DFT results

LiFeVO4 in Imma, ion: Li, by: vacancy, directions: 1 | a learned potential (on structures that it relaxed and DFT didn't) | diffusion barrier of lithium vacancies along the easiest route, computed with a machine-learning force field (MLFF): 0.19 eV
Cs$_{2}$Li$_{2}$CoO$_{4}$ in P$\bar{1}$, ion: Li, by: vacancy, directions: 1 | a learned potential (on structures that it relaxed and DFT didn't) | diffusion barrier of lithium vacancies along the easiest route, computed with a machine-learning force field (MLFF): 0.67 eV